harmonic transition-state theory on optB88-vdW//rev-vdW-DF2 predicts that the reaction Co(tmeda)Cl2* + SiH3* → Co(tmeda)Cl* + SiH3Cl* on Si-terminated CoSi2(111) (tmeda: tetramethylethylenediamine) (remark: the same calculation in rev-vdW-DF2 missed its lab check on barriers; only an estimate, as no saddle converged) has a log10 of the forward rate constant in site⁻¹ s⁻¹ at 200 °C and unit coverages of 9.8, a log10 of the forward rate constant in site⁻¹ s⁻¹ at 300 °C and unit coverages of 9.9, a log10 of the forward rate constant in site⁻¹ s⁻¹ at 400 °C and unit coverages of 10.0 and a common logarithm of the rate constant of the back reaction in s⁻¹ per site, at 300 °C and unit coverages of 10.1.
LC-ωPBE-D3(BJ)/SMD//B3LYP-D4 gives aqueous acid attack by H3O⁺ on cluster-modeled InAs (In(OH)2(H2O)-AsH2) with hydrolytic In-As bond rupture (3 further explicit waters, etchant at 1 mol/L, hydrolysis) (remark: this method missed its lab check; includes the metal's uptake of water; the metal may hold too few waters) a Gibbs free energy of association of the separated reactants into the reactant complex at 25 °C of -31.6 kJ/mol, a Gibbs energy of the first transition state relative to the separated reactants (3 H transfers, 25 °C) of 50.2 kJ/mol, a ΔG(intermediate) vs. separated reactants (bond intact, no new ligand on the metal except H2O, 25 °C) of -6.8 kJ/mol, a ΔG_TS2 relative to the free reactants (In-As breaking, T = 25 °C) of 21.4 kJ/mol and a G_rel of the product complex (25 °C, reference: infinitely separated reactants) of 10.2 kJ/mol.
DD-PBE0 predicts that F on O's site in amorphous In-Ga-Zn oxide (In:Ga:Zn = 4:2:3) (mean over sites) (remark: a learned potential made the glass; not checked against measurements; the sites that gave a value needn't be typical) has a reaction energy ΔE for V_O (charge +2) + ½F2 → filled site (charge +1) with EF at the conduction band minimum (negative if favourable) of -4.76 eV.
DFT (PBEsol) predicts that the band of the torsion of SH bonded to Zn (mixed with the bend of SH bonded to three Zn; the higher in wavenumber of 2 such; one mode per cell) on one-third dissociated H2S monolayer on zinc-blende ZnS(110) (one molecule per surface Zn, fragments SH and H) (1.2 nm² cell) (remark: not checked against measurements; rough, from few k-points) has an integrated IR absorption intensity per cell, summed over both in-plane polarisations of 120 km/mol.
scalar-relativistic MP2 gives an isolated system of one neutral rhodium atom and one neutral lanthanum atom (lowest electronic state found, relative to the separate atoms) (remark: not checked against measurements; less sure, as one determinant describes the pair poorly) a pair interaction energy at an interatomic distance of 0.8 Å of 673.3 eV and a pair interaction energy at an interatomic distance of 1.5 Å of 14.95 eV.
HSE06 on r²SCAN geometries gives a Ga atom (with a share of the trapped electrons; neighbours O at 1.84, 1.89 and 1.92 Å; nearest metal In at 2.57 Å; 2.71 Å from the defect) at interstitial H (charge -1; as a hydroxyl; nearest metals In at 2.6 Å, Ga at 2.7 Å, In at 2.7 Å, In at 3.1 Å and Zn at 3.2 Å) in amorphous InGaZnO_x (In/Ga/Zn molar ratio 10/1/1) (remark: such values missed their lab check; a learned potential made the glass; metals trap two of the electrons, and in HSE06 such forms are almost never as stable as charge +1; includes a lasting rearrangement of the glass) a ⁷¹Ga QCC (C_Q) of -19.6 MHz and a η (EFG) of 0.66.
r²SCAN with spin–orbit coupling + Boltzmann transport with a constant mean free path predicts that β-LuAlB4 (r2SCAN structure, axes c < a < b) (remark: not checked against measurements) has a three-axis average of the transverse orbital MR at a field-mean free path product of 100 T nm of 3.4 %, a three-axis average of the transverse orbital MR at a field-mean free path product of 1000 T nm of 61 %, an orbital LMR at B × MFP = 100 T nm (mean of three axes) of 1.8 % and an orbital LMR at B × MFP = 1000 T nm (mean of three axes) of 24 %.
harmonic transition-state theory on optB88-vdW//rev-vdW-DF2 predicts that the reaction Ru(cyclo[C(CHCH3)CHCHCHCH])(EtCp)* → Ru(EtCp)* + cyclo[C(CHCH3)CHCHCHCH]* on Al-terminated RuAl(100) (remark: the same calculation in rev-vdW-DF2 missed its lab check on barriers) has a common logarithm of the rate constant of the back reaction in s⁻¹ per site, at 300 °C and unit coverages of 0.9.
RPBE + transition-state theory with a kT/h prefactor gives a Si₂O≡Si• centre near the interface of SiO2 on Si0.75Ge0.25(001) pseudomorphically strained to Si (0.7 Å into the Si0.75Ge0.25 from interface 2, total charge 0, reaction: Si-H + HF → Si-F + H2) (remark: one path at one site in one model; an end point may not be fully relaxed; the products have a lower arrangement; not checked against measurements) a log10(k_reverse [s⁻¹]) at 125 °C, incl. ZPE of -2.9 and a log10(k_reverse [s⁻¹]) at 400 °C, incl. ZPE of 3.8.
transition-state theory on optB88-vdW//r²SCAN+rVV10 gives the reaction OMe* + SiMe3(NMe2) → NMe2* + SiMe3(OMe) (SiMe3(NMe2) = (dimethylamino)trimethylsilane) on α-cristobalite SiO2(101) slab terminated with OCH3 at 4.9 groups/nm² (1.63 nm² cell, gas at 10 Pa) (remark: not checked against measurements; a lower, reacted state exists) a 250 °C desorption rate constant of the gaseous product, as log10(k/s⁻¹) of 12.9.
a collision-limit estimate on ωB97M-V//PBE0-D3(BJ) predicts that the gas-phase reaction InBr3(thf) → InBr3 + THF (thf: tetrahydrofuran) (remark: not checked against measurements) has an upper bound on log10(k∞/s⁻¹) at 200 °C of 6.5, an upper bound on log10(k∞/s⁻¹) at 300 °C of 8.6 and an upper bound on log10(k∞/s⁻¹) at 400 °C of 10.0.
r²SCAN+rVV10 predicts that the reaction [C6H5N]H* + HfCl4 → [C6H5N]HfCl3* + HCl at a full inhibitor layer of aniline (bound by aniline + OH* → C6H6N* + H2O; 2.3 per nm²), less one molecule per cell, on hydroxylated ZrO2(-111) in the monoclinic phase, with 4.5 bridging OH/nm² (1.33 nm² cell) (remark: not checked against measurements) has a net reaction energy with reactants and products at infinite separation of -1.35 eV.
RPBE on rescaled rev-vdW-DF2 geometries predicts that a single Ge dopant replacing a host atom 2.3 Å under the Pt(111) surface (remark: the same calculation in rev-vdW-DF2 missed its lab check on pure metals) has an E_sub (Ge replacing Pt, solid Ge and Pt as references) of -1.02 eV and an energy of the impurity at this site relative to the same kind of site 4.6 Å deep (negative means more stable here) of -0.17 eV.
optB88-vdW//r²SCAN+rVV10 gives H2O adsorbed on a full inhibitor layer of trichloro(propyl)silane (bound by Si(nPr)Cl3 + H* → SiC3H7Cl2* + HCl; 2.5 per nm²) on amorphous HfO2 with 6.7 OH/nm² (1.19 nm² cell) (remark: r2SCAN+rVV10 missed its lab check on layers' densities and losses; one patch of a glass that a learned potential made) an adsorption energy for molecular (undissociated) adsorption, negative if favourable of -0.71 eV.
ωB97X-D3(BJ) predicts that the gas-phase ligand exchange TiI4 + BH3 → TiHI3 + BH2I has a reacting Ti-I bond length in reactant 1 of 2.49 Å, a Mayer bond index for the Ti-I bond that reacts in the first reactant of 1.33, a q_Hirshfeld(Ti) in the first reactant of 0.17 e, a R_B–H (reacting bond in reactant 2) of 1.20 Å, a Mayer bond order (MBO) of the reactive B–H bond in the second reactant of 0.98 and a B Hirshfeld charge (reactant 2) of 0.18 e.
optB88-vdW//rev-vdW-DF2 gives the reaction 5/2 Mo3Si(s) + Si2H6(g) → 3/2 Mo5Si3(s) + 3 H2(g) (remark: not checked against measurements) a reaction energy (electronic) of -1.65 eV, a ΔG_rxn (200 °C, each gas at 1 bar) of -2.66 eV, a ΔG_rxn (300 °C, each gas at 1 bar) of -2.85 eV and a ΔG_rxn (400 °C, each gas at 1 bar) of -3.04 eV.
r2SCAN meta-GGA gives 1L CuInP2S6 (CuInP2S6 structure type) (at -1% biaxial strain, in a form with the mobile ion in the middle plane, moved towards the other metal, on the polar form's lattice) (remark: not checked against measurements) an E − E_polar of 252.06 meV per 10-atom cell.
r²SCAN-D4/SMD//B3LYP-D4 predicts that the cleavage of the Ge–O bond of Ge(OH)3-OH by HF in the presence of H3O⁺ in water (3 further explicit waters, etchant at 1 mol/L, its parts already together, associative path) (remark: this method missed its lab check; in ωB97M-V/SMD it lies below a neighboring minimum, so is no barrier from that side) has a Gibbs free energy of the second transition state (H transfer) relative to the separated reactants at 25 °C of 4.4 kJ/mol.
PBE0-D3(BJ)//ωB97X-D3(BJ) predicts that the gas-phase dissociative ionization e⁻ + Cu(acac)2 → Cu(acac)⁺ + acac + 2 e⁻ (acac: acetylacetonato) (remark: not checked against measurements) has a reaction threshold energy from thermochemistry at 0 K of 10.65 eV.
rev-vdW-DF2 gives SiI3OCH3/NbSi2(10-12) (Si-terminated) a shortest I-Nb distance (adsorbate I, surface Nb) of 3.06 Å, a r(C–H) within the adsorbate of 1.10 Å, a r(C–O) within the adsorbate of 1.44 Å, a r(O–Si) within the adsorbate of 1.64 Å and a largest Si-I bond length inside the adsorbate of 2.55 Å.
transition-state theory on optB88-vdW//r²SCAN+rVV10 (no better than guessing on published processes) predicts that the initial uptake of bis(ethylcyclopentadienyl)ruthenium after the inhibitor butanoic acid (100 Pa; a full layer wherever it stays) on bare Ru(0001) versus amorphous SiO2 with 4.1 OH per nm² (precursor at 10 Pa) (remark: r2SCAN+rVV10 missed its lab check on sticking probabilities; first steps on ideal surfaces, not a film's selectivity; one patch of a glass that a learned potential made; the slab has a lower form; this approach missed its lab check on selectivity; uptake on Ru(0001) is rough; uptake on SiO2 is rough) has a log10(R_Ru(0001)/R_SiO2) for uptake at 150 °C of -7.7.
r²SCAN+rVV10 gives the reaction H(g) → H(surface) on H-adsorbed monolayer MoS2 at a coverage of 1.4 H nm⁻² (1.40 nm² cell) (remark: not checked against measurements) a mean reaction energy between zero coverage and this coverage of -0.84 eV.
r2SCAN meta-GGA gives the (N_O–Y_Ti) defect complex in anatase titania [I41/amd] (charge +1, C1 symmetry, local vibrational mode: the only one, mainly a stretch of O-N) (remark: its lab check passed, but had no case like this) a harmonic frequency ω of 1136 cm⁻¹, a harmonic LVM frequency (defect nitrogen as ¹⁵N instead of ¹⁴N) of 1116 cm⁻¹ and a harmonic wavenumber after ¹⁶O → ¹⁸O isotopic substitution of one oxygen atom 1.35 Å from the defect's nitrogen of 1108 cm⁻¹.
HSE06-D3(BJ)//r²SCAN+rVV10 gives the reaction SiHCl3(g) → SiHCl2* + Cl* (dissociative adsorption) at the two atoms of one dimer (bare Si and bare Si) on otherwise H-covered Si(001)-2×1, with one Sn atom in the nearest like top site that isn't bonded to the site (2.36 nm² cell) (remark: r2SCAN+rVV10 missed its lab check on barriers) an activation energy with respect to the adsorbed reactant of 0.12 eV, a ΔETS with reactants at infinite separation as reference of -0.42 eV, a reverse barrier height Eb,rev of 2.24 eV and an overall reaction barrier, maximum energy rise from any state to a subsequent state of 0.12 eV.
DFT-LDA gives perovskite-type BaTiO3 with 1 Ba atom and 1 O atom removed from a cell of 8 formula units (lowest arrangement found, stress-free, space group Cm, pseudocubic axes a ≤ b ≤ c) (remark: not checked against measurements; the cell is polar, so this may be a frozen ferroelectric's response; includes local shifts around the defects) a P_ion (formal charges) of 16.4 μC/cm2.
DD-r²SCAN gives the W_Ga defect in InGaZnO4 (IGZO) [P2/m] (with its cations ordered, in its lowest form at each charge) (remark: not checked against measurements) a defect relaxation volume in charge state +2 at EF = E_VBM of 11.1 Å^3 and a defect relaxation volume in charge state +2 at EF = E_CBM of 18.4 Å^3.
r²SCAN+rVV10 gives La,Ta co-doped antipolar orthorhombic Pbca ZrO2 with 3.12% La and 3.12% Ta on the cation sites (stress-free, one quasi-random Zr30LaTaO64 cell) a volume per cation of 33.90 Å^3.
RPBE//rev-vdW-DF2 gives the ring-opening step cyclo[C(C)CCHCHCH]* -> CCHCHCHCC* on the Ir(211) surface an activation barrier relative to the adsorbed reactant of 1.53 eV.
CCSD(T) with measured sublimation enthalpies and rev-vdW-DF2's formation energy of the solid predicts that the reaction Ni(CH2CHCH2)Cp(g) + 1.089 AlH(CH3)2(g) → NiAl(s) + 0.08929 AlCp(g) + 1.946 CpH(g) + 11/4 H2(g) has a heat of reaction at 298 K (ΔH) of -0.51 eV.
r²SCAN with HSE06 band edges predicts that the C_i defect in cubic boron arsenide (remark: a lower state may be missing) has a most positive thermodynamically stable charge state of 1 e and a lowest thermodynamically stable charge state of -1 e.
PBE0-D3(BJ)//ωB97X-D3(BJ) predicts that bond scission in a free GeH2(NH2) molecule to form GeH2 and NH2 (remark: not checked against measurements) has a dissociation energy at 0 K of 2.60 eV.
r2SCAN meta-GGA predicts that interstitial C at the asymmetric 35.4° grain boundary (1 -4 1)/(-11 -4 5) (Σ27) in fcc Cu (site ranked 59 of 65 from the most stable by a learned potential, 1.23 solute atoms per nm²) has a smallest distance between an carbon atom and any copper atom of 1.90 Å, a carbon solute charge by Bader partitioning of -1.01 e and a Voronoi atomic volume at the carbon solute of 7.0 Å^3.